According to harmonic transition-state theory on rev-vdW-DF2, the step Si3H8* → SiH3SiH2SiH2* + H* on Cl-precovered CsCl-type RuSi(110) (Ru/Si termination, 7.2 Cl nm⁻²) (periodic surface cell of 0.97 square nanometres) (remark: this method missed its lab check on clean surfaces' barriers; the surface itself rearranges; the layer rearranges into a higher form than its reference, and a lower one may exist; it may split as it lands; the barrier may be too high, as the path starts above the reactants' lowest state; the saddle has no imaginary mode on a rigid slab; the saddle is mainly another motion than the bond's breaking) has a log10 of the forward rate constant in s⁻¹ (200 °C) of 1.3, a log10 of the forward rate constant in s⁻¹ (300 °C) of 3.3 and a log10 of the forward rate constant in s⁻¹ (400 °C) of 4.7.

At the harmonic transition-state theory on optB88-vdW//rev-vdW-DF2 level, the reaction NbCl5* → NbCl4* + Cl* on Si-terminated NbSi2(10-12) precovered with 6.5 CH3 per nm² (1.53 nm² cell) (remark: the same calculation in rev-vdW-DF2 missed its lab check on clean surfaces' barriers; the surface itself rearranges; includes a transfer of charge that depends on the cell, and is probably overstated; the layer rearranges into a higher form than its reference, and a lower one may exist; may include a further rebuilding of the surface; getting through the layer probably has a higher barrier; may be too fast, as any rise to the separated fragments isn't counted) shows a log10 of the forward rate constant in s⁻¹ (200 °C) of -3.7, a log10 of the forward rate constant in s⁻¹ (300 °C) of -1.3 and a log10 of the forward rate constant in s⁻¹ (400 °C) of 0.3.

At the harmonic transition-state theory on r²SCAN+rVV10//rev-vdW-DF2 level, the decomposition of surface-bound CH2CHCH to surface-bound CHCHCH and hydrogen adatom on Rh(100) (remark: the same calculation in rev-vdW-DF2 missed its lab check on barriers) shows a log10 of the forward rate constant in s⁻¹ (200 °C) of 11.1, a log10 of the forward rate constant in s⁻¹ (300 °C) of 11.5, a log10 of the forward rate constant in s⁻¹ (400 °C) of 11.7 and a log10 of the backward rate constant in s⁻¹ (300 °C, per site at unit coverages) of 7.9.

At the harmonic transition-state theory on r²SCAN+rVV10//rev-vdW-DF2 level, H transfer to the surface (SiH3CH3* → SiH2CH3* + H*) on the Si-terminated (112) slab of tetragonal MoSi2 with a preadsorbed F layer of 16.9 atoms nm⁻² (periodic surface cell of 1.24 square nanometres) (remark: the same calculation in rev-vdW-DF2 missed its lab check on clean surfaces' barriers; the surface itself rearranges; the layer has a lower arrangement that the search missed; the layer rearranges into a higher form than its reference, and a lower one may exist; may include a further rebuilding of the surface; only an estimate, as no saddle converged) shows a log10 of the forward rate constant in s⁻¹ (200 °C) of -4.5, a log10 of the forward rate constant in s⁻¹ (300 °C) of -1.8 and a log10 of the forward rate constant in s⁻¹ (400 °C) of 0.1.

According to harmonic transition-state theory on optB88-vdW//rev-vdW-DF2, the reaction Sc(Me-amd)Cp2* → Sc(CH3NC(CH3)NCH2)Cp2* + H* on Sc/Si-terminated ScSi(010) (axes c < a < b) (Me-amd: N,N'-dimethylacetamidinate) (remark: the same calculation in rev-vdW-DF2 missed its lab check on barriers; an adsorbate's ring lies on the surface, and has nearly left its metal; further bonds break past the saddle) has a log10 of the forward rate constant in s⁻¹ (200 °C) of 3.5, a log10 of the forward rate constant in s⁻¹ (300 °C) of 5.2, a log10 of the forward rate constant in s⁻¹ (400 °C) of 6.4 and a log10 of the backward rate constant in s⁻¹ (300 °C, per site at unit coverages) of 3.2.

At the harmonic transition-state theory on RPBE//rev-vdW-DF2 level, the reaction Ru(CH3NC(CH3)NCH2)* → Ru* + CH3NC(CH3)NCH2* on Al/Ru-terminated RuAl(110) (remark: the saddle has no imaginary mode on a rigid slab) shows a log10 of the forward rate constant in s⁻¹ (200 °C) of 0.0, a log10 of the forward rate constant in s⁻¹ (300 °C) of 2.1, a log10 of the forward rate constant in s⁻¹ (400 °C) of 3.6 and a log10 of the backward rate constant in s⁻¹ (300 °C, per site at unit coverages) of 4.0.

At the harmonic transition-state theory on RPBE//rev-vdW-DF2 level, MoF2* + H* -> MoF* + HF* on Mo (321) shows a log10 of the forward rate constant in s⁻¹ (200 °C, per site at unit coverages) of -5.4, a log10 of the forward rate constant in s⁻¹ (300 °C, per site at unit coverages) of -2.1, a log10 of the forward rate constant in s⁻¹ (400 °C, per site at unit coverages) of 0.3 and a log10 of the backward rate constant in s⁻¹ (300 °C, per site at unit coverages) of 7.6.

At the harmonic transition-state theory on r²SCAN+rVV10//rev-vdW-DF2 level, the reaction SiH2Cl2* → SiH2Cl* + Cl* on Si-terminated tetragonal WSi2(112) precovered with 8.0 Cl per nm² (1.24 nm² cell) (remark: the same calculation in rev-vdW-DF2 missed its lab check on clean surfaces' barriers; the surface itself rearranges; the layer rearranges into a lower form than its reference; the layer has a lower arrangement that the search missed; the barrier may be too high, as the path starts above the reactants' lowest state; counts from the reactant's rearranged layer; the top may be too high, as its layer is in a higher form than the reactant's; may include a further rebuilding of the surface) shows a log10 of the forward rate constant in s⁻¹ (200 °C) of -13.2, a log10 of the forward rate constant in s⁻¹ (300 °C) of -8.8 and a log10 of the forward rate constant in s⁻¹ (400 °C) of -5.7.

According to harmonic transition-state theory on rev-vdW-DF2, the elementary step Si3H8* ⟶ SiH3SiH2* + SiH3* on CoSi2(111) (Si termination) precovered with 3.6 CO/nm² (periodic surface cell of 1.12 square nanometres) (remark: this method missed its lab check on clean surfaces' barriers) has a log10 of the forward rate constant in s⁻¹ (200 °C) of 2.6, a log10 of the forward rate constant in s⁻¹ (300 °C) of 4.1, a log10 of the forward rate constant in s⁻¹ (400 °C) of 5.2 and a log10 of the reaction probability per collision from the gas (300 °C, if the layer doesn't block it) of -8.6.

At the harmonic transition-state theory on r²SCAN+rVV10//rev-vdW-DF2 level, the reaction IrCl(CO)3* + Si* → Ir(CO)3* + SiCl* on Ir(111) precovered with 7.8 Si per nm² (1.03 nm² cell) (remark: the same calculation in rev-vdW-DF2 missed its lab check on clean surfaces' barriers; a bond is so stretched that an adsorbate may be little more than its pieces; it may split as it lands; the barrier may be far too high, as the path may not begin at the reactant's lowest pose; only an estimate, as no saddle converged; may be too fast, as any rise to the separated fragments isn't counted) shows a log10 of the forward rate constant in s⁻¹ (200 °C, per site at unit coverages) of 3.5, a log10 of the forward rate constant in s⁻¹ (300 °C, per site at unit coverages) of 5.1 and a log10 of the forward rate constant in s⁻¹ (400 °C, per site at unit coverages) of 6.2.

At the harmonic transition-state theory on rev-vdW-DF2 level, Si2H6* → 2 SiH3* on acac-precovered Ru(0001) (2.5 acac/nm²) (1.59 nm² cell, acac: acetylacetonate) (remark: this method missed its lab check on clean surfaces' barriers; an adsorbate has partly split; an adsorbed state may be short-lived; it may split as it lands) shows a log10 of the forward rate constant in s⁻¹ (200 °C) of 6.8, a log10 of the forward rate constant in s⁻¹ (300 °C) of 7.9 and a log10 of the forward rate constant in s⁻¹ (400 °C) of 8.7.

At the harmonic transition-state theory on RPBE//rev-vdW-DF2 level, CH2CH_ads → CH2C_ads + H_ads on aluminum-terminated Ni2Al3(10-11) shows a log10 of the forward rate constant in s⁻¹ (200 °C) of 6.6, a log10 of the forward rate constant in s⁻¹ (300 °C) of 7.8, a log10 of the forward rate constant in s⁻¹ (400 °C) of 8.6 and a log10 of the backward rate constant in s⁻¹ (300 °C, per site at unit coverages) of 3.9.